Task: estimate the r²SCAN result for tetragonal Zr3RhZn2 (P4/mmm).
Answer: elastic constant (C11) 172 GPa, elastic constant (C12) 119 GPa, elastic constant (C13) 110 GPa, elastic constant (C33) 161 GPa, elastic constant (C44) 41.5 GPa and elastic constant (C66) 64.3 GPa

Q: What does r2SCAN+U give for orthorhombic Cu3O2(SeO4) (Cmcm)?
A: The nearest neighbours (Se–O) is 1.61 Å and the nearest neighbours (Cu–O) is 1.93 Å.

Task: estimate the r2SCAN+rVV10 result for orthorhombic CsGaGeSe3 (Cmcm).
Answer: electrons per atom (filled shells, Cs 5p) 6.0, band centre from the valence band top (filled shells, Cs 5p) -9.18 eV, electrons per atom (filled shells, Ga 4s) 1.0, band centre from the valence band top (filled shells, Ga 4s) -7.86 eV, electrons per atom (filled shells, Ga 4p) 1.7 and electrons per atom (filled shells, Ge 4s) 1.9

Task: estimate the r2SCAN+U result for cubic perovskite BaFeO3.
Answer: interband ε2 (3 eV) 8.2 and interband ε2 (5 eV) 0.46